GdSeI [Pmmn]
functional: r2SCAN+rVV10
highest magnetic moment on any atom: 6.99 μB
spontaneous magnetization: 0.00 T
lowest energy among non-FM spin configurations, referenced to FM: -4 meV per magnetic atom